r²SCAN predicts that TiN (#194) (remark: doubtful) has an average Fermi velocity of 3.788 10⁵ m/s.
r²SCAN gives CoNiGeSi (Pmm2) an average Fermi velocity of 3.270 10⁵ m/s.
DFT-LDA gives hcp Ir (#194) (remark: doubtful) an average Fermi velocity of 5.457 10⁵ m/s.
DFT-LDA gives CdMnO2 (#166) (at p = 15 GPa) an average Fermi velocity of 2.406 10⁵ m/s and a largest local spin magnetic moment μ_spin of 4.315 μB.